tetragonal Fe4HfSi3 in P4/mmm, -2% biaxial strain in the (001) plane
functional: GGA-PBEsol
lowest zone-center optical phonon frequency (negative if imaginary): 176.9 cm^-1

CsZnBiF6 in P312, -1.5% biaxial strain in the (10-10) plane
functional: r2SCAN+D4
lowest zone-center optical phonon frequency (negative if imaginary): -62.88 cm^-1
direction-averaged optical dielectric constant: 2.239
mean long-wavelength refractive index: 1.496

tetragonal BaPbO3 in I4/mcm, +2% biaxial strain in the (100) plane
functional: MACE-MPA-0 (machine-learned potential)
lowest zone-center optical phonon frequency (negative if imaginary): -37.28 cm^-1

monoclinic Ag2Ga2S3Te in C2, +1.5% biaxial strain in the (010) plane, other dimensions held
functional: revPBE0
lowest zone-center optical phonon frequency (negative if imaginary): 31.09 cm^-1